DFT results

An O atom (neighbours In at 2.10 Å (which has 5 O), In at 2.11 Å (6 O), In at 2.15 Å (5 O)) in amorphous In-Zn-O with In:Zn = 5:1 (defect-free quenched configuration #7, spectral broadening 1 eV, measured ZnO peak used as the energy calibration standard) was studied in r2SCAN with a full core hole (remark: not checked against measurements; a learned potential made the glass), where its O K-edge σ$_{abs}$ at peak 1 of 3 equals 0.95 Mb, its O K-edge absorption cross section at the 2nd of 3 peaks equals 0.76 Mb and its O K-edge absorption cross section at the 3rd of 3 peaks equals 0.43 Mb. Within ωB97X-D3(BJ), the gas-phase ligand metathesis Co(acac)2 + SiH$_{2}$I$_{2}$ → Co(acac)I + SiH$_{2}$IOC(CH$_{3}$)(CHC(CH$_{3}$)(O)) (acac: acetylacetonate) is found to have a Co–O interatomic distance for the bond that reacts in the first reactant of 1.95 Å, a MBO(Co–O) for the reacting bond in the first reactant of 0.97, a q(Co) (Hirshfeld, reactant 1) of 0.43 e, a bond distance d(Si–I) (reactant 2, reacting bond) of 2.41 Å, a Mayer bond index for the Si-I bond that reacts in the second reactant of 1.18 and a Hirshfeld charge at the Si center of the second reactant of 0.24 e. Within transition-state theory with Eckart tunneling on PBE0-D3(BJ)//ωB97X-D3(BJ), the gas-phase abstraction Rh(EtCp)(CO)2 + OH → Rh(cyclo[C(CHCH3)CHCHCHCH])(CO)2 + H2O (remark: not checked against measurements; overstated, as the saddle lies below the reactants) is found to have a log10(k$_{∞}$/cm³ molecule⁻¹ s⁻¹) at 100 °C of -9.4, a log10(k$_{∞}$/cm³ molecule⁻¹ s⁻¹) at 200 °C of -9.8, a log10(k$_{∞}$/cm³ molecule⁻¹ s⁻¹) at 300 °C of -10.2 and a log10(k$_{∞}$/cm³ molecule⁻¹ s⁻¹) at 400 °C of -10.6. Within harmonic transition-state theory on RPBE//rev-vdW-DF2, HCOOH* → COOH* + H* on Mo(110) precovered with 1.7 (CH$_{3}$)$_{3}$CN/nm² (slab cell with a surface area of 1.75 nm²) (remark: any barrier to entering the layer is left out) is found to have a log₁₀ of the reaction probability per gas-surface collision at 300 °C, without blocking by the layer of -0.1. tetragonal (P42/nmc) Hf0.25Zr0.75O2 with Ti on 3.12% of the cation sites (stress-free, one quasi-random Zr24Hf7TiO64 cell) was studied in LDA (remark: the same calculation in r2SCAN+rVV10 missed its lab check), where its direction-averaged clamped-strain static permittivity equals 42.6, its lowest principal low-frequency permittivity at constant strain, electronic plus ionic equals 20.5, its intermediate principal clamped static permittivity ε^S equals 53.5 and its ε$_{max}$^S (static, largest principal value) equals 53.8. A Zn atom (bonded to 4 O; 3.64 Å from the defect) at an O vacancy (charge 0; the missing O was bonded to 1 In, 1 Ga and 2 Zn; nearest metals Ga at 1.4 Å, Zn at 1.6 Å, Zn at 1.7 Å, In at 2.7 Å and Zn at 3.3 Å) in a-InGaZnO (In:Ga:Zn = 5:1:6) was studied in LAK on r2SCAN geometries (remark: such values missed their lab check; a learned potential made the glass), where its nuclear quadrupole coupling constant C_Q of ⁶⁷Zn equals 27.9 MHz. one Si atom on free-standing graphene with a trivacancy was studied in r2SCAN+rVV10 (remark: barely checked against measurements), where its adsorption energy E$_{ads}$ at the most favourable site (referenced to the free atom, positive means bound) equals 8.07 eV and its relative stability vs an adatom on the pristine sheet at the deepest site (negative = more stable) equals -7.50 eV. Within HSE06, the oxygen self-interstitial complexed with a substitutional zirconium impurity at the silicon site in low quartz (silicon(IV) oxide) (N↑ − N↓ equivalent to 1 μB at q = -1 and 0 μB at q = -2, higher-lying local minimum at q = -1) (remark: such barriers missed their lab check, and real ones can be far lower) is found to have a classical barrier for electron capture at charge state -1 (configuration-coordinate diagram) of 0.35 eV, a Marcus electron-capture barrier, q = -1 of 0.43 eV and an activation barrier for capture of a hole at charge -2, Marcus model of 0.64 eV. An O atom (bonded to N, and to Ga of the surface) of intact adsorbed N2O on pristine GaN(10-10) (adsorbed at a surface density of 1.01 × 10¹⁴ per cm²) was studied in PBEsol ΔSCF on r2SCAN+rVV10 geometries (remark: its lab check passed, but had no case like this), where its BE(O 1s) relative to E$_{vac}$ of the surface prior to adsorption (single-line experimental calibration) equals 536.57 eV. Within LAK on r2SCAN geometries, a Zn atom (bonded to 5 O; 3.79 Å from the defect) at an O vacancy holding one H (charge -1; as H on metal; the missing O was bonded to 2 In, 1 Ga and 1 Zn; nearest metals Ga at 2.1 Å, In at 2.2 Å, Zn at 2.2 Å, In at 2.4 Å and Zn at 3.2 Å) in a-InGaZnO (In:Ga:Zn = 1:3:2) (remark: such values missed their lab check; a learned potential made the glass; it may ionize in a larger cell; metals trap two of the electrons, and in HSE06 such forms are almost never as stable as charge +1) is found to have a nuclear quadrupole coupling constant C_Q of ⁶⁷Zn of 26.9 MHz. Within r2SCAN on HSE06 geometries, a substitutional tantalum impurity at the hafnium site complexed with a substitutional strontium impurity at the hafnium site in ferroelectric orthorhombic hafnium(IV) oxide (charge 0, spin 1/2, about C1 symmetry, nucleus: Ta with 7 O at 1.85 to 2.27 Å, part of the defect, 3.71 Å from the atom with the most spin) (remark: this charge is never the stable one; the electron may be partly the host's own) is found to have a Voronoi spin population of the atom of 0.000 electrons. Cl$_{\mathrm{i}}$ diffusion in cubic platinum dialuminide [Fm-3m, no. 225] (at the energy minimum Cl displaces one Pt atom and sits on its lattice site) was studied in r2SCAN+rVV10 + harmonic transition-state theory on rescaled r2SCAN geometries and vibrations (remark: not checked against measurements; the lowest interstitial has a host atom off its site, which may take a high barrier to reach; in the undisturbed crystal it would dissolve less, bind to vacancies much more strongly and perhaps move faster; an unconverged hop may be higher; reaching this path from the most stable site may cost more), where its log10 of the diffusion coefficient in m²/s at 100 °C equals -38.2, its log10 of the diffusion coefficient in m²/s at 400 °C equals -24.3, its log10 of the diffusion coefficient in m²/s at 800 °C equals -17.9, its apparent activation energy of the diffusion coefficient at 400 °C equals 2.30 eV and its base-10 logarithm of the Arrhenius prefactor for diffusion in m²/s at 400 °C equals -7.1. Within PBEsol, wurtzite ZnO doped with 25% Be on the cation sites ((0001) thin film, 0% epitaxial strain, one Zn$_{36}$Be$_{12}$O$_{48}$ SQS supercell, lowest unconstrained path found for ferroelectric switching of 48 f.u.) (remark: not checked against measurements) is found to have a polarisation switching barrier of 46.9 meV per formula unit. Within r2SCAN on r2SCAN+rVV10 geometries, a surface Si atom (bonded to 3 Co and 3 Si, and to Cl of the adsorbate; 0.1 Å below the adsorbate-free surface's top heavy atom) beside reacted GaCl3 (split into Cl2Ga (on Co and Si) and Cl (on Co and Si)) on CoSi$_{2}$(111) (bare, Si-Co-Si termination) (adsorbed at a surface density of 0.91 × 10¹⁴ per cm²) (remark: other products may be lower) is found to have a Bader effective charge of silicon in the ground state of 0.95 e and a Bader atomic charge q(Si) in the core-hole final state, hole charge counted of 0.02 e. Within HISS, a near-interface V_O–H complex for a-Al$_{2}$O$_{3}$ on ZnO(11-20) (0.5 Å from interface 1 on the amorphous Al$_{2}$O$_{3}$ side) (remark: one site in one model; a lower structure may be missing; the passivant doesn't stay bonded at the defect; its depth differs with its charge; not checked against measurements) is found to have a passivation energy referenced to molecular H$_{2}$ (negative = exothermic, E$_{F}$ at mid-gap of ZnO) of -1.24 eV. An O atom (bonded to 2 In and 1 Ga; 2.86 Å from the defect) at an O vacancy with one H 2.8 Å away (charge -1; as H on metal; the missing O was bonded to 2 Ga and 2 Zn; the metals nearest to the vacant site are Ga at 1.5 Å, Ga at 1.6 Å, Zn at 2.5 Å, Zn at 2.8 Å and Ga at 3.6 Å) in amorphous InGaZnO4 of low density (5.24 g/cm³) was studied in r2SCAN (remark: such values missed their lab check; a learned potential made the glass; metals trap two of the electrons, and in HSE06 such forms are almost never as stable as charge +1), where its ¹⁷O quadrupolar coupling constant C_Q equals 4.61 MHz and its quadrupolar asymmetry equals 0.56. A Ga atom (with a share of the trapped electrons; neighbours O at 1.84, 1.91 and 2.00 Å; nearest metal Ga at 2.52 Å; 1.21 Å from the defect) at an O vacancy (charge 0; the missing O was bonded to 2 Ga and 1 Zn; nearest metals Ga at 1.2 Å, Ga at 1.6 Å, Zn at 2.5 Å, Ga at 3.1 Å and Ga at 3.3 Å) in amorphous Ga-Zn-O with Ga:Zn = 5:1 was studied in r2SCAN ΔSCF (remark: not checked against measurements; a learned potential made the glass), where its core-electron binding energy shift ΔCEBE of Ga 2p from the Ga mean in the defect-free film equals -0.35 eV. Within r2SCAN, a Ga atom (bonded to 4 O; to 5 O without the defect; 2.04 Å from the defect) at an O vacancy (charge 0; the missing O was bonded to 2 In and 2 Ga; nearest metals In at 2.0 Å, Ga at 2.0 Å, Ga at 2.4 Å, In at 2.9 Å and In at 3.4 Å) in amorphous In-Ga oxide (In:Ga = 1:1) (remark: such values missed their lab check; a learned potential made the glass) is found to have a gallium-71 quadrupolar coupling C_Q of 14.1 MHz and a quadrupolar asymmetry of 0.48. Within r2SCAN+rVV10, europium-doped ZrO$_{2}$ in the polar Pca2_1 phase, Eu on 6.25% of cation sites with compensating V_O on 1.56% of O sites (cell and ions relaxed to zero stress, single Zr$_{30}$Eu$_{2}$O$_{63}$ SQS cell) (remark: not checked against measurements) is found to have a direction-averaged optical permittivity of 4.98. Within HSE06-D3(BJ)//r2SCAN+rVV10 with a ωB97M-V cluster correction, the reaction N-H* + Si2H6 → N-SiH2(SiH3)* + H2 (first ligand exchange) on β-phase Si$_{3}$N$_{4}$(0001) at coverages of 6.0 NH$_{2}$ nm⁻² and 6.0 NH nm⁻² (A$_{cell}$ = 1.50 nm²) (remark: not checked against measurements) is found to have an adsorption energy E$_{ads}$ of the reactant (negative = exothermic) of -0.43 eV, an overall reaction energy ΔE (isolated reactants → isolated products) of -0.74 eV, a ΔE$_{rxn}$ from separated reactants to products still adsorbed on the surface of -0.80 eV and an E$_{des}$ of the gas-phase product of 0.06 eV. Within BEEF-vdW + harmonic transition-state theory on rescaled rev-vdW-DF2 geometries and vibrations, inward N diffusion at stepped Rh(211) (N coverage 9.9 nm⁻² (7 per cell), least strongly bound atom, lowest-energy adsorption site → lowest-energy subsurface site (depth ≤ 2.15 Å), others stay on the surface) (remark: not checked against measurements; metastable, as a structure with two adatoms bonded lies lower; a whole plane shifted sideways, so it may depend on the slab's size) is found to have a base-10 logarithm of the rate constant in s⁻¹ at 200 °C of 4.4, a base-10 logarithm of the rate constant in s⁻¹ at 300 °C of 5.9 and a base-10 logarithm of the rate constant in s⁻¹ at 400 °C of 7.0. Within PBEsol, adsorbed atomic F on the (110) surface of NiAl [Pm-3m] (unreconstructed, with the step along [1-11], on the vicinal (5 4 -1) surface with terraces 10.5 Å wide, one F per 9.9 Å of step, with F in the terrace's middle, bonded to 2 Al of the terrace) (remark: not checked against measurements) is found to have an energy relative to the most stable terrace site of 0.00 eV. Al on Si's site in ZrSiO4 [I41/amd] (net spin 1 μB at charge 0 and 0 μB at charge -1) was studied in HSE06 + one-dimensional multiphonon theory (remark: the same atoms are lower as another defect; the carrier changes its orbital on the way; from an extrapolated curve; near or past the s-wave limit, so it only shows fast capture; such values missed their lab check badly, and real capture can be far faster), where its hole-capture cross section of the -1 charge state at 300 K, direct multiphonon process equals 4.2e-13 cm², its hole-capture cross section of the -1 charge state at 150 K, direct multiphonon process equals 6.4e-13 cm², its hole-capture cross section of the -1 charge state at 450 K, direct multiphonon process equals 3.4e-13 cm², its C$_{p}$ (300 K, direct multiphonon capture, defect charge q = -1 before capture) equals 2.5e-06 cm³/s and its activation energy of the hole capture cross section near 300 K for charge state -1 equals -0.01 eV. Within LAK on r2SCAN geometries, an O atom (bonded to 2 In and 1 Ga; 2.89 Å from the defect) at an O vacancy holding one H (charge +1; as H on metal; the missing O was bonded to 1 In and 2 Ga; nearest metals Ga at 1.9 Å, In at 2.2 Å, Ga at 2.3 Å, Ga at 3.1 Å and Ga at 3.7 Å) in amorphous In-Ga-O with In:Ga = 1:2 (remark: such values missed their lab check; a learned potential made the glass) is found to have a ¹⁷O quadrupolar coupling constant C_Q of 5.80 MHz.